Calculated properties

Pt4Ni5 [C2/m], (110) surface, 13.3 Å film
functional: DFT-HSE06
calculated band gap Eg: 0.00 eV

Al8Au2PdZnY4 [Cm, #8]
functional: DFT-r2SCAN
cell volume per atom: 19.1 Å³/atom